1. non-crystalline SiO₂ with 1 mol of OH per 6 mol of Si (simulation cell Si₃₆O₇₅H₆), reaction Si-O + HBr → Si-Br + H-O of one molecule with one Si-O bond, attack at the Si of one SiO4 unit, 1.59 Å bond taken as typical, leaving O shared by 2 Si with a bridging angle of 172°: r2SCAN+rVV10 (remark: the glass is a bond-switching model; rough, as the saddle's unstable mode wasn't resolved; the attacked bond doesn't fully break) zero-point correction to the transition-state energy (relative to the free gas and the empty glass) 0.14 eV
2. Hf₂Si₂O₅N₂ with an amorphous structure, reaction Si-O + HCl → Si-Cl + H-O of one molecule with one Si-O bond, a single 1.61 Å bond, picked for its low TS energy, between the attacked Si (bound to 3 O, 1 N) and the leaving O (bound to 2 Si, bond angle 176°): r2SCAN+rVV10 (remark: a learned potential made the glass; the attacked bond doesn't fully break; a higher saddle may lie on the way) zero-point correction to the transition-state energy (relative to the free gas and the empty glass) 0.00 eV
3. La₂O₃ with an amorphous structure, reaction La-O + H2 → La-H + H-O of one molecule with one La-O bond, for a single typical 2.31 Å bond, target La 5-fold coordinated by O, leaving O 4-fold by La at 98°, 103° and 124° to the bond: r2SCAN+rVV10 (remark: a learned potential made the glass; other bonds change too; the attacked bond doesn't fully break) zero-point correction to the transition-state energy (relative to the free gas and the empty glass) 0.14 eV, zero-point correction to the reaction energy (from the free gas and the empty glass) 0.21 eV
4. BPSG with an atomic ratio B:P:Si = 3:2:14 (modeled as Si₂₈B₆P₄O₇₅), reaction P-O + HBr → P-Br + H-O of one molecule with one P-O bond, attack on P in one PO4 unit, breaking a representative 1.56 Å bond to the O that bridges 1 P and 1 Si at 138°: r2SCAN+rVV10 (remark: the glass is a bond-switching model; rough, as the saddle's unstable mode wasn't resolved) zero-point correction to the transition-state energy (relative to the free gas and the empty glass) 0.10 eV
5. GaAs(001)-β2(2×4), clean, reaction Sb(CH3)3(g) → Sb(CH3)2* + CH3* (dissociative adsorption) at the two atoms of one dimer (bare As and bare As), dimer in the top layer, surface cell of 2.55 nm²: r2SCAN+rVV10 zero-point correction to the transition-state energy (relative to the separated reactants) -0.06 eV, zero-point correction to the reaction energy (from the separated reactants to the product) 0.03 eV
6. a-Si₃N₄ surface model with 4.3 NH₂ sites and 4.3 NH sites per nm², etch step (*N)SiF3 + HF(g) + H2O(g) → *NH + H2O(g) + SiF4(g) (HF breaking the last Si-N back bond, with H2O as the proton's relay; once the site has reacted with 2 HF), Si site with initial Si-F bond lengths of 1.58, 1.58 and 1.58 Å and Si-N of 1.67 Å, cleavage of the 1.67 Å bond, 1.16 nm² surface cell: r2SCAN+rVV10 (remark: one patch of a glass that a learned potential made; one site of one small amorphous model; the surface is metastable, as it has a lower form) zero-point correction to the transition-state energy (relative to the separated reactants) 0.12 eV